DFT results

cubic IrMn3 (space group Pm-3m) by rMS-RPBEl (remark: doubtful) → atomic volume 11.7 Å³ per atom
NbMo7 (space group Cmmm) by PET-OMAD-S (machine-learned potential) → bulk modulus B 246 GPa
rhombohedral Al5P2AsSb2 (space group R3m) by HISS+SOC → electron band mass 0.33 m_0
orthorhombic Mo2NbSi6 (space group C222) by HSE12s → density of states N(E) averaged over approximately EF ± 0.2 eV 0.226 states/eV per atom